Computed values

a-InGaZnO4 (cooling rate 270 K/ps), O atom (bonded to 2 In and 1 Zn at 1.86 to 2.08 Å), quenched sample no. 2, free of defects by r²SCAN (remark: such values missed their lab check; a learned potential made the glass) → nuclear quadrupole coupling constant C_Q of ¹⁷O 4.66 MHz, η_Q 0.21
gaseous CoBr by ωB97M-V//PBE0-D3(BJ) → ground-state 2S+1 3
gas-phase reaction SiI3CH2CHCH2 → CH2CHCH2I + SiI2 by ωB97M-V//PBE0-D3(BJ) (remark: not checked against measurements) → enthalpy of reaction at 298 K 261.2 kJ mol⁻¹
cyclic fragment cyclo[CH(SiCl3)CHCHCHCH] on Ni-terminated δ-Ni2Si(100), indexed with b < a < c by detailed balance with unit sticking on optB88-vdW//rev-vdW-DF2 (remark: the same calculation in rev-vdW-DF2 missed its lab check on binding energies) → log10(k_d/s⁻¹) for desorption at 200 °C -3.8, log10(k_d/s⁻¹) for desorption at 300 °C 0.2, log10(k_d/s⁻¹) for desorption at 400 °C 2.9
gas-phase dissociative electron attachment e⁻ + Rh(allyl)(CO) → Rh(allyl)⁻ + CO by CCSD(T)//ωB97X-D3(BJ) (remark: not checked against measurements) → 0 K thermochemical threshold energy 1.61 eV
gaseous Ru(CO)4(SMe2)⁻, doublet, in loosely held pieces, anion of: tetracarbonyl(dimethyl sulfide)ruthenium by ωB97X-D3(BJ) → Ru-C distance (min.) 1.864 angstrom, Ru–S separation 4.905 angstrom
clean Ge(111)-2×2 with adatoms, reaction BH3(g) → BH2* + H* (dissociative adsorption; BH2 goes to the Ge rest atom and H to the Ge adatom) at an adatom and the nearest rest atom (bare Ge and bare Ge), 1.66 nm² cell by transition-state theory on RPBE//r²SCAN+rVV10 (remark: r2SCAN+rVV10 missed its lab check on barriers; other bonds change too) → log10 of the number of barrier crossings per second per free site from the gas at 1 Torr, 300 °C -0.3, log10 of the number of barrier crossings per second per free site from the gas at 1 Torr, 400 °C 0.1, log10 of the number of barrier crossings per second per free site from the gas at 1 Torr, 500 °C 0.4, log10 k (s⁻¹) for barrier crossing from the adsorbed state, 300 °C 2.4, log10 k (s⁻¹) for barrier crossing from the adsorbed state, 400 °C 3.9, log10 k (s⁻¹) for barrier crossing from the adsorbed state, 500 °C 4.9
gas-phase reaction V(NEtMe)4 → V(NEtMe)3 + NEtMe by PBE0-D3(BJ) → V-N bond distance to the departing ligand in the reactant complex 1.861 angstrom, total Wiberg-Mayer bond order to the leaving ligand 0.93, relaxed force constant (1/compliance constant) of the scissile bond 317 N/m, Q_Bader(L), L = leaving ligand, reactant geometry -0.49 e, electronic dissociation energy to unrelaxed fragments 321 kJ mol⁻¹
gas-phase dissociation SiMe3(CH2Ph) → SiMe3 + CH2Ph by ωB97M-V//ωB97X-D3(BJ) (remark: not checked against measurements) → dissociation energy at 0 K 3.54 eV
a 5-layer stack of BN in Ab Bc Ab Bc Ca stacking, sites lettered from the bottom, anions in capitals by r²SCAN+rVV10 → lattice constant set equal to that of the freestanding monolayer 2.498 angstrom, dipole potential step (upper vacuum relative to lower vacuum) 239.7 mV, 2D electric polarization along the upward surface normal 2.122 pC/m
Pb at the fcc Al Σ7 (321)[-111] symmetric tilt GB, one impurity atom per 1.19 nm² by RPBE (remark: only its sign in r2SCAN was checked against measurements) → Rice-Wang change in work of separation per solute atom, solute left in its as-cleaved position (negative if embrittling) -0.70 eV
Ga2O3 in the amorphous phase, Ga atom (bonded to 5 O at 1.82 to 2.23 Å), quenched sample no. 3, free of defects by LAK on r²SCAN geometries (remark: such values missed their lab check; a learned potential made the glass) → C_Q (e²qQ/h) of ⁷¹Ga -20.4 MHz
zinc-blende indium arsenide (space group F-43m), Y_In defect, neutral, defect concentration 1 × 10²⁰ cm⁻³ by r²SCAN + T-matrix and Boltzmann transport (remark: this method missed its lab check; the host's gap nearly or wholly closes in this functional) → defect contribution to the mean phonon scattering rate at 0.5 THz 0.25 ns⁻¹, defect contribution to the mean phonon scattering rate at 1 THz 9.8 ns⁻¹, defect contribution to the mean phonon scattering rate at 1.5 THz 50 ns⁻¹, defect contribution to the mean phonon scattering rate at 2 THz 22 ns⁻¹
neutral complex [Ag(C5H7O2)(H2O)2] in water, T-shaped, singlet, ligand bound by 1 C; ligand, in any protonation state: acetylacetonate by B3LYP-D4/C-PCM with 12 explicit outer waters → Ag–C(ligand) distance (mean) 2.250 angstrom, mean Ag–O(water) bond distance 2.394 angstrom, no. of H-bonds donated to outer H₂O 4, hydrogen-bond number N_HB (donor: outer waters, acceptor: solute) 5
a-HfO2 with an OH site density of 6.7 sites/nm², reaction [C4H10O3Si]H* + HfCp(NMe2)3 → [C4H10O3Si]Hf(C5H5)(NMe2)2* + HNMe2 (HfCp(NMe2)3 = (cyclopentadienyl)tris(dimethylamido)hafnium) at a full inhibitor layer of butyltrihydroxysilane (bound by Si(nBu)(OH)3 + OH* → SiC4H11O3* + H2O; 4.2 per nm²), 10 Pa gas pressure, 1.19 nm² cell by transition-state theory on ωB97M-V//r²SCAN+rVV10 (remark: not checked against measurements; from a constrained structure, not a true saddle; one patch of a glass that a learned potential made; the reference layer relaxed to a lower form; the separated products may be too high; with estimated vibrations) → log10 of the site-normalised net rate (s⁻¹) at 150 °C, parallel reactions not considered -1.8, log10 of the site-normalised net rate (s⁻¹) at 250 °C, parallel reactions not considered -2.8, log10 of the site-normalised net rate (s⁻¹) at 350 °C, parallel reactions not considered -3.5
the aqueous cleavage of the Si-O bond of Si(OSiH3)F2-OSiH3 (a cluster model of SiO2) by H3PO4, 3 further explicit waters, etchant at 1 mol/L, associative path by ωB97M-V/SMD//B3LYP-D4 (remark: this method missed its lab check) → free energy of the pre-reaction complex with respect to the isolated reactants at 25 °C 25.0 kJ mol⁻¹, Gibbs energy change from the separated reactants to the first intermediate (adduct) at 25 °C 41.5 kJ mol⁻¹, ΔG of the second intermediate vs. separated reactants (adduct, 25 °C) 55.1 kJ mol⁻¹, ΔG‡ for Si-O bond cleavage via TS3 measured from the separated reactants at 25 °C 59.7 kJ mol⁻¹, Gibbs free energy of the product complex relative to the separated reactants at 25 °C 46.8 kJ mol⁻¹